Task: estimate the RPBE result for ordered Sc0.6In0.2Al0.2N (I4mm).
Answer: conduction-band effective mass 0.25 m₀

Task: estimate the PBE+D3(BJ) result for a 2D sheet of ordered Sb2Se1.5Te1.5 (Pm) (2-layer-thick film).
Answer: energy of cleavage 0.5 J/m2